Simulation summary

We ran rev-vdW-DF2 on a sheet of FeCoTe2 (space group P-4m2) (1 layer) (remark: doubtful) and found that its formation enthalpy is 0.1 eV per atom. When monoclinic BiSbSeTe₂ (space group C2/m) is calculated with PET-OMAD-S+D3(BJ) (machine-learned potential), the formation enthalpy is -0.2 eV per atom. We ran SevenNet-l3i5 (machine-learned potential) on In5GaPSb2As3 (space group Cm) and found that its formation enthalpy is -0.2 eV per atom. When orthorhombic Sr₂Sb₂BiP (space group Imma) is calculated with PBEsol, the formation enthalpy is -0.5 eV per atom.